{"formula": "B2NP", "sg": "P-6m2", "xc": "optB88-vdW", "m_h* (harmonic average over directions) [m₀]": 0.132, "polycrystalline shear modulus in the Voigt-Reuss-Hill approximation [GPa]": 43.02, "Hill-averaged Young's modulus [GPa]": 111.3, "C11 [GPa]": 425.2, "C12 [GPa]": 221.9}
{"formula": "indium aluminum nitride InAl2N3", "sg": "Cc", "xc": "LAK", "m_h* (harmonic average over directions) [m₀]": 0.887}
{"formula": "silver copper chloride AgCuCl2", "sg": "P3m1", "case": "+2.4% biaxial strain in the (0001) plane", "xc": "PBE", "m_h* (harmonic average over directions) [m₀]": 0.834, "strain energy per atom [meV/atom]": 2.538, "mean in-plane normal stress in the tension-positive convention [GPa]": 0.868}
{"formula": "zirconium platinum nickel germanide Zr2PtNiGe2", "sg": "P-4m2", "case": "on the lattice of Ti2PtNiGe2", "xc": "PBE", "m_h* (harmonic average over directions) [m₀]": 0.486}
{"formula": "LiBS2", "sg": "R3m", "case": "at 8 GPa", "xc": "AM05", "m_h* (harmonic average over directions) [m₀]": 0.787}
{"formula": "gallium selenide GaSe", "case": "two-dimensional crystal, on the lattice of GaTe", "xc": "PBEsol", "m_h* (harmonic average over directions) [m₀]": 0.992}
{"formula": "Sn3GeO4", "sg": "Cm", "xc": "rev-vdW-DF2", "m_h* (harmonic average over directions) [m₀]": 1.232}
{"formula": "beta-quartz SiO2", "case": "-2% biaxial strain in the (0001) plane", "xc": "PBE+D3(BJ)", "remark": "doubtful", "m_h* (harmonic average over directions) [m₀]": 2.250}
{"formula": "lead strontium titanium oxide PbSrTi2O6", "sg": "P4mm", "case": "-1.5% uniaxial strain along [110]", "xc": "WC", "remark": "doubtful", "m_h* (harmonic average over directions) [m₀]": 1.473}
{"formula": "Na6Cl5I", "sg": "Cmmm", "xc": "PBEsol", "remark": "doubtful", "m_h* (harmonic average over directions) [m₀]": 1.302}
{"formula": "GeSi2O6", "sg": "C2", "case": "+0.75% uniaxial strain along [001]", "xc": "r2SCAN", "remark": "doubtful", "m_h* (harmonic average over directions) [m₀]": 3.640}
{"formula": "cubic LaAlO3", "sg": "Pm-3m", "xc": "PBE", "remark": "doubtful", "m_h* (harmonic average over directions) [m₀]": 0.916}
{"formula": "hafnium zirconium titanium oxide HfZr2TiO8", "sg": "C222", "case": "-3% uniaxial strain along [100]", "xc": "revTPSS", "remark": "doubtful", "m_h* (harmonic average over directions) [m₀]": 3.201}
{"formula": "GaAlB2N4", "sg": "P-6m2", "xc": "PBE+D3(BJ)", "m_h* (harmonic average over directions) [m₀]": 0.549}
{"formula": "MgGeO3 ilmenite", "case": "at 2.5 GPa", "xc": "r2SCAN", "m_h* (harmonic average over directions) [m₀]": 1.948}
{"formula": "HgMg2SeTe2", "sg": "I-4m2", "xc": "PBEsol+D3(BJ)", "m_h* (harmonic average over directions) [m₀]": 0.260, "polycrystalline shear modulus in the Voigt-Reuss-Hill approximation [GPa]": 11.01, "Hill-averaged Young's modulus [GPa]": 30.47, "C11 [GPa]": 66.67, "C12 [GPa]": 34.47}
{"formula": "3R-MoSSe", "sg": "R3m", "case": "+1% biaxial strain in the (0001) plane", "xc": "GFN1-xTB (tight binding)", "remark": "doubtful: it relaxed to a cell whose proportions differ from the given one's by over 8%", "m_h* (harmonic average over directions) [m₀]": 1.162, "strain energy per atom [meV/atom]": 1.976, "mean in-plane normal stress in the tension-positive convention [GPa]": 1.650}
{"formula": "In2Ga2P3As", "sg": "R3m", "case": "-3% uniaxial strain along [0001]", "xc": "PBEsol", "remark": "doubtful: the gap is so narrow that the bands may be inverted", "m_h* (harmonic average over directions) [m₀]": 0.135}
{"formula": "SnGe2Si3N8", "sg": "C2", "xc": "PBE+D3(BJ)", "remark": "doubtful", "m_h* (harmonic average over directions) [m₀]": 1.361}
{"formula": "ScAlN2", "sg": "R3m", "case": "+1.5% biaxial strain in the (10-10) plane, other dimensions held", "xc": "PBEsol", "remark": "doubtful", "m_h* (harmonic average over directions) [m₀]": 2.168}
{"formula": "Be2YN2Cl", "sg": "P-6m2", "case": "+0.8% biaxial strain in the (0001) plane", "xc": "GLLB-SC", "remark": "doubtful", "m_h* (harmonic average over directions) [m₀]": 1.375}
{"formula": "sodium lithium sulfide Na3LiS4", "sg": "P-3m1", "xc": "LDA", "remark": "doubtful", "m_h* (harmonic average over directions) [m₀]": 1.153}
{"formula": "In2Si2O7", "sg": "C2/m", "case": "+2.25% biaxial strain in the (100) plane, other dimensions held", "xc": "PBE+D3(BJ)", "remark": "doubtful", "m_h* (harmonic average over directions) [m₀]": 2.122}
{"formula": "Si5GeN8", "sg": "Cc", "case": "-1.6% uniaxial strain along [100]", "xc": "r2SCAN", "m_h* (harmonic average over directions) [m₀]": 1.452, "strain energy per atom [meV/atom]": 3.040, "stress along the uniaxial loading direction (positive for tension) [GPa]": -5.407}
{"formula": "Cd3SSe2", "sg": "Cm", "case": "-1.5% uniaxial strain along [001], other dimensions held", "xc": "r2SCAN", "m_h* (harmonic average over directions) [m₀]": 0.338, "strain energy per atom [meV/atom]": 2.030, "stress along the uniaxial loading direction (positive for tension) [GPa]": -1.295}
{"formula": "zinc tin oxide ZnSnO2", "sg": "Pmm2", "xc": "LDA", "remark": "doubtful", "m_h* (harmonic average over directions) [m₀]": 1.496}
{"formula": "Ga2AlP2As", "sg": "P3m1", "case": "-1.2% biaxial strain in the (0001) plane", "xc": "PBEsol", "m_h* (harmonic average over directions) [m₀]": 0.212}
{"formula": "PbAl2HfO6", "sg": "P4/mmm", "case": "at 2 GPa", "xc": "PBEsol", "remark": "doubtful", "m_h* (harmonic average over directions) [m₀]": 0.461}
{"formula": "GeSe2", "sg": "P6222", "xc": "r²SCAN+rVV10", "m_h* (harmonic average over directions) [m₀]": 0.231}
{"formula": "LiHV2O6", "sg": "R3", "xc": "r2SCAN", "m_h* (harmonic average over directions) [m₀]": 2.894}
{"formula": "Ba3In2O3Se3", "sg": "Imm2", "xc": "PBEsol", "m_h* (harmonic average over directions) [m₀]": 0.583}
{"formula": "hafnium zirconium oxide HfZrO4", "sg": "Pc", "xc": "PBEsol", "m_h* (harmonic average over directions) [m₀]": 1.918}